First-principles data

Zr2Sb (space group I4/mmm), (001) surface, ending in Zr over Sb by r2SCAN meta-GGA → tensile surface stress τ averaged over in-plane directions -2.4 N/m
La2MoO5 (space group I4/m), (101) surface, ending in O over LaO by r²SCAN+U → tensile surface stress τ averaged over in-plane directions 0.0 N/m
N1 O3 Zr8(110) (space group C2/m, #12), outermost layer a half-occupied layer of O, subsurface 2 Zr by r2SCAN meta-GGA → tensile surface stress τ averaged over in-plane directions 1.7 N/m
Ho2 In1(11-20) (space group P6_3/mmc, #194), outermost layer Ho2 In1, subsurface Ho2 In1 by r2SCAN meta-GGA → tensile surface stress τ averaged over in-plane directions 1.4 N/m
Ba2BiCu2S5 (space group C2/m), (31-1) surface, ending in Cu over Ba by r2SCAN meta-GGA → tensile surface stress τ averaged over in-plane directions 0.5 N/m
Ba1 Ge2 Ni2(101) (space group I4/mmm, #139), outermost layer Ge, subsurface Ni by r2SCAN meta-GGA → tensile surface stress τ averaged over in-plane directions 1.0 N/m
Co1 Se4 V2(001) (space group C2/m, #12), outermost layer Se, subsurface a half-occupied layer of Co and V by r2SCAN meta-GGA → tensile surface stress τ averaged over in-plane directions 1.2 N/m
La3CBi (space group Pnma), (101) surface, ending in La over Bi by r²SCAN+rVV10 → tensile surface stress τ averaged over in-plane directions 1.1 N/m
SeO2 (space group P212121), (001) surface, ending in O over Se by r²SCAN+rVV10 → tensile surface stress τ averaged over in-plane directions -0.3 N/m
As1 K3 S11 Ta2(010) (space group Cc, #9), outermost layer S, subsurface 2 K by r2SCAN meta-GGA → tensile surface stress τ averaged over in-plane directions 0.1 N/m
Ag1 O4 Ru1(101) (space group I4_1/a, #88), outermost layer Ag, subsurface O by r2SCAN meta-GGA → tensile surface stress τ averaged over in-plane directions 0.3 N/m
Br3 Cs1 Cu1(110) (space group C222_1, #20), outermost layer Cs, subsurface Br by r²SCAN+rVV10 → tensile surface stress τ averaged over in-plane directions -0.1 N/m
Cu2 Mn3 O8(31-1) (space group C2/m, #12), outermost layer O, subsurface MnO2 by r²SCAN+U → tensile surface stress τ averaged over in-plane directions 1.0 N/m
CaCuRhO4 (space group Imma), (101) surface, ending in half a plane of Cu over Ca by r2SCAN meta-GGA → tensile surface stress τ averaged over in-plane directions 0.3 N/m
CrB-type VB(010) (space group Cmcm, #63), outermost layer V, subsurface B by r2SCAN meta-GGA → tensile surface stress τ averaged over in-plane directions 2.5 N/m
Ag2 Ni1 O4 Rh1(11-1) (space group P2/m, #10), outermost layer 2 O, subsurface Ag2NiRh by r2SCAN meta-GGA → tensile surface stress τ averaged over in-plane directions 1.6 N/m
Sc2 Se3(010) (space group Fddd, #70), outermost layer Sc2 Se3, subsurface Sc2 Se3 by r2SCAN meta-GGA → tensile surface stress τ averaged over in-plane directions 0.9 N/m
Pt2ZrAl (space group P63/mmc), (10-11) surface, ending in half a plane of Al over Zr by r2SCAN meta-GGA → tensile surface stress τ averaged over in-plane directions 0.4 N/m
La1 Rh1(001) (space group Cmcm, #63), outermost layer a half-occupied layer of La1 Rh1, subsurface La1 Rh1 by r2SCAN meta-GGA → tensile surface stress τ averaged over in-plane directions 0.7 N/m
Ba2 Cu3 O6 Tm1(103) (space group P4/mmm, #123), outermost layer O, subsurface O and O by r2SCAN meta-GGA (remark: 4f levels left out) → tensile surface stress τ averaged over in-plane directions 0.8 N/m
Cu1 P1 Pt1 Se2(010) (space group Cmc2_1, #36), outermost layer Cu, subsurface Se by r2SCAN meta-GGA → tensile surface stress τ averaged over in-plane directions -0.5 N/m
Ge1 Pt2 Sr2(100) (space group Fdd2, #43), outermost layer a half-occupied layer of Ge, subsurface Sr by r2SCAN meta-GGA → tensile surface stress τ averaged over in-plane directions 1.3 N/m
Mn(H2PO4)2·2H2O(100) (space group P2_1/c, #14), outermost layer a half-occupied layer of O, subsurface H by r²SCAN+U+rVV10 → tensile surface stress τ averaged over in-plane directions 0.8 N/m
Cl8 O3 P2 Sn1(001) (space group P-1, #2), outermost layer a half-occupied layer of Cl, subsurface a half-occupied layer of Cl and P by r²SCAN+rVV10 → tensile surface stress τ averaged over in-plane directions 0.0 N/m
antiperovskite Mn3RhN(110) (space group Pm-3m, #221), outermost layer a half-occupied layer of Mn, subsurface MnRhN by r2SCAN meta-GGA → tensile surface stress τ averaged over in-plane directions 1.4 N/m
Mo2NiB2 (space group Immm), (011) surface, ending in half a plane of Ni over MoB by r2SCAN meta-GGA → tensile surface stress τ averaged over in-plane directions 3.9 N/m
Ag1 S1 Tl1(001) (space group Pnma, #62), outermost layer Ag, subsurface S by r2SCAN meta-GGA → tensile surface stress τ averaged over in-plane directions 0.5 N/m
GeTe (space group Pnma), (001) surface, ending in Ge over 2 Te by r²SCAN+rVV10 → tensile surface stress τ averaged over in-plane directions 0.5 N/m
hcp Gd(10-11) (space group P6_3/mmc, #194), outermost layer Gd, subsurface Gd by r2SCAN meta-GGA → tensile surface stress τ averaged over in-plane directions 0.9 N/m
Bi2Si2O7 (space group C2/m), (001) surface, ending in half a plane of Bi over 3 O by r2SCAN meta-GGA → tensile surface stress τ averaged over in-plane directions 0.4 N/m
Cd1 Cu2 Se2 Si1 Te2(010) (space group Fmm2, #42), outermost layer a half-occupied layer of Cu, subsurface Te by r²SCAN+rVV10 → tensile surface stress τ averaged over in-plane directions 0.3 N/m
Sc2Te3 (space group P21/m), (10-2) surface, ending in Te over ScTe by r²SCAN+rVV10 → tensile surface stress τ averaged over in-plane directions 0.4 N/m